Computed values

* the reaction Si2H6* → SiH3SiH2* + H* on Cu(111): harmonic transition-state theory on rev-vdW-DF2 (remark: this method missed its lab check on barriers; an adsorbate has partly split; it probably has a faster way to split) log10 of the forward rate coefficient in s⁻¹ at 200 °C 12.6, log10 of the forward rate coefficient in s⁻¹ at 300 °C 12.8, log10 of the forward rate coefficient in s⁻¹ at 400 °C 12.9
* reaction Al(acac)* → Al* + acac* on Al/Sc-terminated Al3Sc(111), acac: acetylacetonate: harmonic transition-state theory on optB88-vdW//rev-vdW-DF2 (remark: the same calculation in rev-vdW-DF2 missed its lab check on barriers; DFT didn't follow the whole path) log10 of the forward rate coefficient in s⁻¹ at 200 °C 4.3, log10 of the forward rate coefficient in s⁻¹ at 300 °C 5.6, log10 of the forward rate coefficient in s⁻¹ at 400 °C 6.5, log₁₀(k_−1/s⁻¹), reverse step, per site with θ = 1 for each reacting adsorbate, T = 300 °C 4.6
* CH3N(CH3)CH2CN(CH3)CH3* dissociation to CH3N(CH2)CH2CN(CH3)CH3* + H* at the (0001) surface of cobalt: harmonic transition-state theory on RPBE//rev-vdW-DF2 log10 of the forward rate coefficient in s⁻¹ at 200 °C 3.9, log10 of the forward rate coefficient in s⁻¹ at 300 °C 5.4, log10 of the forward rate coefficient in s⁻¹ at 400 °C 6.5, log₁₀(k_−1/s⁻¹), reverse step, per site with θ = 1 for each reacting adsorbate, T = 300 °C 6.1
* bond scission of adsorbed Ta(CH3)2Cl that gives Ta(CH3)Cl* and CH3* on the Si-terminated (10-12) surface of TaSi2: harmonic transition-state theory on optB88-vdW//rev-vdW-DF2 (remark: the same calculation in rev-vdW-DF2 missed its lab check on barriers; the surface itself rearranges) log10 of the forward rate coefficient in s⁻¹ at 200 °C 6.8, log10 of the forward rate coefficient in s⁻¹ at 300 °C 7.9, log10 of the forward rate coefficient in s⁻¹ at 400 °C 8.6
* MoO2Br2* + Al* → MoO2Br* + AlBr* step on the (111) surface of Mo: harmonic transition-state theory on r2SCAN+rVV10//rev-vdW-DF2 (remark: the same calculation in rev-vdW-DF2 missed its lab check on barriers) log10 of the site-normalized forward rate constant in s⁻¹ at unit coverages, 200 °C 3.4, log10 of the site-normalized forward rate constant in s⁻¹ at unit coverages, 300 °C 5.1, log10 of the site-normalized forward rate constant in s⁻¹ at unit coverages, 400 °C 6.3, log₁₀(k_−1/s⁻¹), reverse step, per site with θ = 1 for each reacting adsorbate, T = 300 °C 4.3
* reaction NO* → N* + O* on Mo/N-terminated β-Mo2N(001): harmonic transition-state theory on rev-vdW-DF2 (remark: this method missed its lab check on barriers) log10 of the forward rate coefficient in s⁻¹ at 200 °C 10.1, log10 of the forward rate coefficient in s⁻¹ at 300 °C 10.7, log10 of the forward rate coefficient in s⁻¹ at 400 °C 11.1, log₁₀(k_−1/s⁻¹), reverse step, per site with θ = 1 for each reacting adsorbate, T = 300 °C -6.0
* decomposition of surface-bound Ir(cyclo-CCH2CH2CHCHCH2CH2CH) to adsorbed Ir and adsorbed cyclo-CCH2CH2CHCHCH2CH2CH on iridium (111): harmonic transition-state theory on optB88-vdW//rev-vdW-DF2 (remark: the same calculation in rev-vdW-DF2 missed its lab check on barriers; the barrier may be too low, as DFT didn't follow the whole path; a much lower path may exist; DFT didn't follow the whole path) log10 of the forward rate coefficient in s⁻¹ at 200 °C -4.0, log10 of the forward rate coefficient in s⁻¹ at 300 °C -0.9, log10 of the forward rate coefficient in s⁻¹ at 400 °C 1.3, log₁₀(k_−1/s⁻¹), reverse step, per site with θ = 1 for each reacting adsorbate, T = 300 °C 8.9
* reaction RhCp(CO)2* → RhCp(CO)* + CO* on Si-terminated MnP-type RhSi(011) (axes b < a < c): harmonic transition-state theory on r2SCAN+rVV10//rev-vdW-DF2 (remark: the same calculation in rev-vdW-DF2 missed its lab check on barriers; the barrier may be too low, as DFT didn't follow the whole path) log10 of the forward rate coefficient in s⁻¹ at 200 °C 8.4, log10 of the forward rate coefficient in s⁻¹ at 300 °C 9.3, log10 of the forward rate coefficient in s⁻¹ at 400 °C 9.9, log₁₀(k_−1/s⁻¹), reverse step, per site with θ = 1 for each reacting adsorbate, T = 300 °C 2.8, base-10 logarithm of the reactive sticking coefficient at 300 °C 0.0